DFT results

| crystal | symmetry | functional | energy of formation [eV per atom] | expt. |
|---|---|---|---|---|
| Hf2Nb3BC4 | Cmcm | DFT (r2SCAN) | -0.85 | - |
| KMg4P3 | R-3m, rhombohedral | r2SCAN+rVV10 | -0.79 | - |
| Cs3Lu2I9 | P-3m1 | DFT-PBE | -1.46 | - |
| Fe4Ni5Si3 | Imm2, orthorhombic | DFT (r2SCAN) | -0.31 | - |
| HfLuO4Rb | P2/c, monoclinic | hybrid DFT (HSE06) | -3.16 | - |
| F6InTa | R-3, rhombohedral | r2SCAN+U | -3.15 | - |
| AuCd | P-31m, trigonal | DFT (r2SCAN) | -0.18 | AuCd (phase not stated): formation enthalpy -9.28 kcal/mol (298.15 K) |
| L21 AlAu2Mn | - | DFT-PBE | -0.24 | - |